Calculated properties

Zr2MnAl3 in P63/mmc | r2SCAN | magnetic moment 0.00 μ_B/atom
CsPaS3 in Pm-3m, no. 221 | r2SCAN+rVV10 | magnetic moment 0.00 μ_B/atom